DFT results

MgZnSn2Sb4 (I-4), at 4.5 GPa / LDA / calculated minimum vertical band gap: 0.239 eV
Rb2MgZnSTe2 (Cm), at the lattice parameters of K2MgZnSTe2 / TASK / calculated minimum vertical band gap: 3.717 eV
ordered GaP0.8Sb0.2 (Cm) / vdW-DF2 / calculated minimum vertical band gap: 0.852 eV
ordered In0.8Ga0.2P (R3m) / HSE06 / calculated minimum vertical band gap: 1.260 eV / hole eff. mass (directional harmonic avg.): 0.195 m_0; vs measured: In0.8Ga0.2P (alloy, F-43m): band gap 1.54 eV (single crystal, 300 K, direct, absorption)
ordered NaBr0.25Cl0.75 (Amm2) / M05-2X / calculated minimum vertical band gap: 8.100 eV
Ba3Ti2O7 (Fmm2), -2.25% uniaxial strain along [010], other dimensions held / vdW-DF2 / calculated minimum vertical band gap: 2.555 eV
Lu2CrO6 (I-42m), +4.5% shear, axes [110] and [001] / PBEsol / calculated minimum vertical band gap: 2.399 eV
Hg2MgZn3S6 (Cm), +4.5% shear strain between [001] and [010] / B3LYP / calculated minimum vertical band gap: 2.088 eV